Computed values

LDA gives a (010)-oriented In3Ga3Sb2As4 surface (Cm, no. 8) (slab thickness = 6.4 Å) an ionization energy of 4.7 eV.